{"compound": "NaAg3Sc4S8", "space_group": "C2", "method": "r2SCAN meta-GGA", "net spin moment [μ_B/atom]": 0.00}
{"compound": "RbGa3S5", "space_group": "P21/c", "method": "r2SCAN+rVV10", "net spin moment [μ_B/atom]": 0.00}
{"compound": "TiGeWO6", "space_group": "Cmmm", "method": "r2SCANh", "net spin moment [μ_B/atom]": 0.00}
{"compound": "AlO(OH)", "space_group": "P21/m", "method": "r2SCAN meta-GGA", "net spin moment [μ_B/atom]": 0.00}
{"compound": "LaIr2B2", "space_group": "Fddd", "method": "SCAN", "net spin moment [μ_B/atom]": 0.00}
{"compound": "SrBr2·6H2O", "space_group": "P321", "method": "r2SCAN+rVV10", "net spin moment [μ_B/atom]": 0.00}
{"compound": "BaLa2MnSe5", "space_group": "I4/mcm", "method": "r2SCAN meta-GGA", "net spin moment [μ_B/atom]": 0.00}
{"compound": "Sr4Dy2NiGa2O11", "space_group": "C2/m", "method": "r2SCAN meta-GGA", "remark": "4f moments left out", "net spin moment [μ_B/atom]": 0.00}
{"compound": "AgSbTe3", "space_group": "R-3m", "method": "r2SCAN+rVV10", "net spin moment [μ_B/atom]": 0.00}
{"compound": "Sb2Te2S", "space_group": "R3m", "method": "r2SCAN+rVV10", "net spin moment [μ_B/atom]": 0.00}
{"compound": "CaBiSbO6", "space_group": "P312", "method": "r2SCAN meta-GGA", "net spin moment [μ_B/atom]": 0.00}
{"compound": "Ba5Nb2O9", "space_group": "I4/mmm", "method": "r2SCAN meta-GGA", "net spin moment [μ_B/atom]": 0.00}